{"formula": "Rb₃Ca₂PuO₆", "sg": "C2/m", "xc": "r2SCAN+U", "width of the fully spin-polarized energy window below the VBM [eV]": 0.75, "conduction band edge splitting ΔEc between spin channels [eV]": 0.41}
{"formula": "K₂Tl₂Te₂S", "sg": "C2/m", "xc": "r2SCAN+rVV10", "reflectivity at 450 nm [%]": 25, "reflectivity at 550 nm [%]": 33, "reflectivity at 633 nm [%]": 49, "reflectivity at 650 nm [%]": 49}
{"formula": "Nb₂VRu₃", "sg": "P4/mmm", "xc": "r2SCAN", "V quadrupolar coupling magnitude [MHz]": 1.33, "highest NQR transition frequency for V [MHz]": 0.286}
{"formula": "BaMg₂Ag₄Zn", "sg": "R-3m", "xc": "r2SCAN", "optical dielectric constant (real part, 633 nm)": -17, "imaginary permittivity ε″ at 633 nm": 13}
{"formula": "TiCrRuGa", "sg": "F-43m", "xc": "r2SCAN", "average Bader charge of Ti [e]": 1.26, "average Bader charge of Cr [e]": 0.36, "average Bader charge of Ru [e]": -1.45, "average Bader charge of Ga [e]": -0.18}
{"formula": "SrMg₃Cu", "sg": "Pm-3m", "xc": "r2SCAN", "DOS at EF [per eV per atom]": 0.46}
{"formula": "CsIn(CO3)2", "sg": "R-3", "xc": "r2SCAN", "formation energy [eV/atom]": -1.73}
{"formula": "HoCoSn", "sg": "Pnma", "xc": "r2SCAN", "modulus of rigidity (G) [GPa]": 51.0, "Young modulus [GPa]": 126, "negative ratio of transverse to axial strain": 0.24, "calculated density [g/cc]": 9.19, "incompressibility K [GPa]": 78.6, "Ranganathan–Ostoja-Starzewski anisotropy index": 0.24}
{"formula": "K₃Sr₂TaO₆", "sg": "C2/m", "xc": "r2SCAN", "⟨V_Bader⟩(K) [Å³]": 19.1, "⟨V_Bader⟩(Sr) [Å³]": 16.9, "⟨V_Bader⟩(Ta) [Å³]": 9.4, "⟨V_Bader⟩(O) [Å³]": 16.0}
{"formula": "NiIr₄Ga₅", "sg": "P4/mmm", "xc": "r2SCAN", "hyperbolic window width [eV]": 0.00, "mean imaginary dielectric constant ε₂ due to interband transitions at wavelengths of 800 to 2500 nm": 33}
{"formula": "In3SbSe2", "sg": "I4/mmm", "xc": "r2SCAN+rVV10", "CIELAB lightness": 73, "color coordinate a*": -2, "CIELAB b*": -7, "CIE 1976 a,b chroma": 7}
{"formula": "Cu₂MnSnTe₂S₂", "sg": "C2", "xc": "r2SCAN", "C11 [GPa]": 86.6, "C12 [GPa]": 48.8, "C13 [GPa]": 39.6, "C22 [GPa]": 74.8, "C23 [GPa]": 50.2, "C33 [GPa]": 87.5}
{"formula": "CsRb2IrH6", "sg": "Fm-3m", "xc": "r2SCAN shifted to the HSE06 gap", "photon energy hν at the 10 per micron onset of direct absorption [eV]": 5.02, "α at 589 nm (direct transitions only) [per μm]": 0.00, "theoretical maximum power conversion efficiency of a 0.5 μm thick solar cell from direct absorption [%]": 0.0}
{"formula": "Tm₅Ir₂", "sg": "C2/c", "xc": "r2SCAN", "DOS at EF [per eV per atom]": 0.79}
{"formula": "TiNi", "sg": "P-3", "xc": "r2SCAN", "reflectivity at 450 nm [%]": 50, "reflectivity at 550 nm [%]": 44, "reflectivity at 633 nm [%]": 47, "reflectivity at 650 nm [%]": 48}
{"formula": "Tl₂Sc₂SnSe₆", "sg": "C2/m", "xc": "r2SCAN+rVV10", "electron DOS effective mass [m_0]": 1.3, "conduction-band effective DOS at 300 K [cm⁻³]": 3.8e+19, "splitting between the lowest and second-lowest conduction bands [eV]": 1.46, "hole effective mass [m_0]": 0.49, "density of states effective mass of holes [m_0]": 0.97, "effective density of states at the valence band edge at 300 K [cm⁻³]": 2.4e+19}